DFT results

crystal  symmetry  theory  remark  result
Ir2In2Al  C2/m  DFT-LDA  -  density of states within about 0.4 eV of the Fermi level 0.335 states/eV per atom
TiCu4ZnAl2  P4/mmm  MACE-MPA-0 (machine-learned potential)  -  shear modulus (Hill average) 44.10 GPa; Young's modulus (Hill average) 118.2 GPa; elastic constant C11 227.0 GPa; elastic constant C12 47.78 GPa; elastic constant C13 117.2 GPa; elastic constant C33 119.9 GPa
Mg4Bi2O  I4/mmm  HSE  -  volume 20.2 Å³/atom
Li2AgF3  Immm  PET-MAD-S 1.6 (machine-learned potential)  without LO-TO splitting  highest zone-center phonon frequency 430 cm-1